DFT results

Crystal & Space group & Case & Theory & Remark & Result \\
\hline
TaNiPt & Pmmn & - & GGA-PBEsol & - & volume per atom 14.3 Å^3/atom \\
LaY3HfZr3O14 & R-3m, No. 166 & - & GGA-PBEsol & - & volume per atom 13.2 Å^3/atom \\
InGaAlAs3 & C2 & Bi substituting for As (next to 1 Al, 1 Ga and 2 In), 1 in 18 & r²SCAN & - & substitutional energy 1.34 eV \\
molybdenum trichloride oxide & C2, No. 5 & neutral point defect V(O), cell size N_atoms = 30 & r2SCAN+rVV10 & - & computed widest band gap in the vicinity of the Fermi level 0.778 eV; computed E_LUMO − E_HOMO 0.413 eV \\
Mn3PtNi4 & Cmmm, No. 65 & - & GGA-PBEsol & - & density of states within about 0.4 eV of the Fermi energy 1.061 states/eV per atom; electron spin polarization in an energy window around EF 30.24 %; largest single-site spin moment (m_max) 3.349 Bohr magnetons \\
Hf2Zr2NbS10 & P3m1, No. 156 & - & rVV10 & - & density of states within about 0.4 eV of the Fermi energy 0.237 states/eV per atom \\
CoNi2Zn & P4/mmm, No. 123 & (110) surface plane, d_slab = 7.1 Å & GGA-PBEsol & - & electron work function 4.79 eV \\
Y2Sc2In3N7 & C2/m, No. 12 & neutral point defect V(Y), cell size N_atoms = 42 & WC & doubtful: the moment doesn't fit the electron count, so bands are partly filled on this k-mesh & cell spin magnetic moment 2.128 Bohr magnetons; largest single-site spin moment (m_max) 0.353 Bohr magnetons \\
RhPdAs & - & (10-10) film, about 11 Å thick (on the ordered crystal's own axes), with Ni for the outermost Pd & HSE & - & electron work function 4.77 eV \\
ordered Ba0.5Ca0.5 & P4/nmm, No. 129 & (100) surface plane, d_slab = 9.3 Å & r²SCAN & - & average nearest-neighbor distance ⟨dNN⟩ 4.025 Å; z_max − z_min of the slab's atomic positions 7.504 Å; smallest interatomic separation 3.915 Å \\
In5AlP2As4 & P3m1, No. 156 & point defect C(P) (next to 3 Al and 1 In), 1 of 8 replaced & OFR2 & doubtful: it includes the strain energy of another functional's geometry & substitutional energy 3.28 eV \\
FrY2F7 & Cmmm, No. 65 & neutral point defect V(Y), cell size N_atoms = 30 & r²SCAN & - & cell spin magnetic moment 3 Bohr magnetons; largest single-site spin moment (m_max) 0.495 Bohr magnetons \\
Cu3In & P63/mmc, No. 194 & (0001) surface plane, d_slab = 10.7 Å & MS-PBEl & - & density of states within about 0.2 eV of the Fermi energy 0.353 states/eV per atom \\
VMoSi & P-62m, No. 189 & (10-10) surface plane, d_slab = 23.0 Å & LDA & - & computed E_gap 0.00 eV \\
La2Ni4GaSi3 & P-4m2 & neutral Ga-on-Si antisite (4-fold site), 30-atom cell & HSE & - & density of states within about 0.4 eV of the Fermi energy 0.541 states/eV per atom \\
BiInMn2O6 & R3, No. 146 & point defect Sn(Bi), 1 of 4 replaced & r²SCAN & - & cell spin magnetic moment 33 Bohr magnetons; largest single-site spin moment (m_max) 4.031 Bohr magnetons \\